At the DFT (LDA) level, tetragonal TeI4 [No. 141] shows a theoretical band gap of 1.47 eV.